## O8SnW3 [#71]
DFT-LDA results
remark: doubtful: it includes the strain energy of another functional's geometry
energy of mixing from SnO2 and WO2 in the P42/mnm structure: 105.1 meV/atom